Calculated properties

* CsAuO [I4/mmm]: DFT (r2SCAN) calculated energy band gap 1.6 eV